Simulation summary

Li2GeC3Br4 [P3m1]; r2SCAN+rVV10; density 3.39 g/cm³; energy above competing phases 48 meV/atom; cohesive energy 4.45 eV/atom; states at Fermi level 0.01 per eV per atom
Be5CN2 [I-4m2]; GGA-PBE; density 2.56 g/cm³; energy above competing phases 102 meV/atom; cohesive energy 5.28 eV/atom
V2CaO6 [C2/m]; r2SCAN+U; energy of formation -2.69 eV/atom; vs experiment: formation enthalpy -2330 kJ/mol (298 K)
LuBiF6 [P312]; HSE06; energy of formation -3.29 eV/atom
K2ZnSiO4 [Pc]; HSE06; theoretical band gap 5.39 eV
CH4O2Se [P2_1]; r2SCAN+D4; volume 10.9 Å³/atom
SeO2 [P1]; r2SCAN+rVV10; density 3.69 g/cm³; energy above competing phases 40 meV/atom; cohesive energy 3.51 eV/atom; vs experiment: SeO2 (selenolite, P42/mbc): density 4.16 g/cm³ (calculated from X-ray cell)
Fe3Na5O8 [P-1]; r2SCAN+U; volume 10.6 Å³/atom
CsBrCl [I4/mmm]; r²SCAN; energy of formation -1.54 eV/atom
S5Cl6O4 [C2]; PBE+D3; density 2.10 g/cm³
Bi2Rh2Sr [I4/mmm]; r2SCAN+rVV10 (remark: the magnetic order is undecided); net moment 0.18 μB/atom
γ′-Fe4C [Pm-3m]; r²SCAN; volume 11.0 Å³/atom
CdPt2Sr2 [Immm]; r²SCAN; energy of formation -0.81 eV/atom
Lu2BaO4 [Cmcm]; r²SCAN; volume 15.1 Å³/atom
LaNiI [P-3m1]; r2SCAN+rVV10; energy of formation -0.96 eV/atom
MoAgBa2O6 [P4/mnc]; r2SCAN+U; volume 14.5 Å³/atom
CoCa4O5 [R-3m]; r2SCAN+U; net moment 0.00 μB/atom
PdCl2 [Im-3m]; GGA-PBE; density 2.73 g/cm³; energy above competing phases 5 meV/atom; cohesive energy 2.73 eV/atom; vs experiment: PdCl2 (orthorhombic, Pnnm): density 4 g/cm³ (291 K); PdCl2 (phase not stated): cohesive energy 2.83 eV per atom (heats of formation)
Cu2CaS2 [P-3m1]; r²SCAN; electronic permittivity by r2SCAN 7.29
Pu2C3-type Lu2C3; r²SCAN; density 10.13 g/cm³; energy above competing phases 112 meV/atom; cohesive energy 6.67 eV/atom; states at Fermi level 0.23 per eV per atom; vs experiment: density 9.88 g/cm³ (Pu2C3 type, X-ray density; prepared at 70 kbar, 1300 C, X-ray diffraction)
Nb3Pb2CsO10 [P4/mmm]; GGA-PBE; volume 15.6 Å³/atom
TiAg2Cs2S4 [P4_2/mcm]; r2SCAN+rVV10; energy of formation -1.20 eV/atom
Nb2Re2Fe3 [P6/mmm]; r²SCAN; energy of formation -0.08 eV/atom
Ti3Rb2F14 [P-6]; r2SCAN+U; net moment 0.00 μB/atom